DFT results

Task: estimate the DFT (PBEsol) result for NaLi₃Se₂ (space group #115).
Answer: K0 32 GPa